Simulation summary

barium-doped Hf₀.₅Zr₀.₅O₂ in the polar Pca2_1 phase, Ba on 3.12% of cation sites with compensating V_O on 1.56% of O sites, (111) thin film under 0% biaxial strain, one quasirandom Zr₁₆Hf₁₅BaO₆₃ supercell | LDA (remark: not checked against measurements) | tr(ε^S)/3 (static, relative): 23.1 | film k value (static, out-of-plane, fixed strain): 23.1 | mean optical dielectric constant: 5.31 | static relative permittivity ε_r along the long axis a at constant strain: 20.5 | ε_22(0), electronic plus ionic, at fixed strain: 24.6 | static relative permittivity ε_r along the polar c-axis at constant strain: 24.3
B-Ta₂O₅ (C2/c), Pb incorporated on the Ta sublattice | HSE06 (remark: not checked against measurements) | q_min (lowest stable charge state): -3 e
clean (110) surface of tungsten, reaction Zr(NMe2)4 → Zr(NMe2)3* + NMe2* (Zr(NMe2)4 = tetrakis(dimethylamido)zirconium) at a full inhibitor layer of acetic acid (bound by AcOH → C2H3O2* + ½ H2; 7.4 per nm²), less one molecule per cell,, 1.48 nm² slab cell, gas phase at 10 Pa | transition-state theory on r2SCAN+rVV10 (remark: not checked against measurements; a higher saddle may lie on the way; from a constrained structure, not a true saddle; the inhibitors move aside, over an unknown barrier; with estimated vibrations) | log10 of the attempt frequency for reaction from the adsorbed state in s⁻¹ at 250 °C: 8.4 | log10 of the rate constant from the adsorbed state in s⁻¹ at 250 °C: -18.0
F⁻ + CF₃CFI dissociation channel of isolated C₂F₅I⁻, parent molecule: pentafluoroiodoethane | ωB97M-V//ωB97X-D3(BJ) (remark: not checked against measurements) | dissociation energy at 0 K: 2.94 eV
charge-compensated Sr-doped tetragonal HfO₂ (P42/nmc) with Sr on 9.38% of cation sites and vacancies on 4.69% of O sites, relaxed lattice parameters and positions (zero stress), one Hf₂₉Sr₃O₆₁ SQS, no configurational averaging | r2SCAN+rVV10 (remark: the tetragonal cell is distorted, and is tetragonal only on average) | effective coordination number of strontium: 6.9 | average bond length l_av of Sr: 2.450 angstrom | effective coordination number of hafnium: 6.6 | average bond length l_av of Hf: 2.133 angstrom | effective coordination number of oxygen: 3.4 | average bond length l_av of O: 2.146 angstrom
OH-terminated amorphous HfO₂ (6.7 OH nm⁻²), reaction O-H* + HfCp2Me2 → O-Hf(C5H5)Me2* + CpH (HfCp2Me2 = bis(cyclopentadienyl)dimethylhafnium) at a full inhibitor layer of bis(dimethylamino)dimethylsilane (bound by SiMe2(NMe2)2 + H* → SiC4H12N* + C2H7N; 1.7 per nm²), 1.19 nm² slab cell, gas phase at 10 Pa | transition-state theory on r2SCAN+rVV10 (remark: not checked against measurements; an upper limit; from a constrained structure, not a true saddle; includes a rearrangement of the surface; one patch of a glass that a learned potential made; the true top may be higher; with estimated vibrations) | log10 of the attempt frequency for reaction from the adsorbed state in s⁻¹ at 250 °C: 11.3 | log10 of the rate constant from the adsorbed state in s⁻¹ at 250 °C: -12.3
atomic Br adsorbed on bare CoSi2(111), ending in a Si-Co-Si trilayer, coverage of 0.91 nm⁻² | r2SCAN+rVV10 (remark: not checked against measurements) | adsorbate binding energy E_b (more negative = stronger binding): -3.06 eV | adsorption energy referenced to half a gas-phase Br₂ molecule: -1.90 eV
Mo(PH₃)⁺ + CO + 2e⁻ channel in electron ionization of gas-phase Mo(CO)(PH₃) | r2SCAN-D4//ωB97X-D3(BJ) (remark: not checked against measurements; a ground state's spin is unsure; the neutral has a lower form) | thermochemical threshold at 0 K: 7.35 eV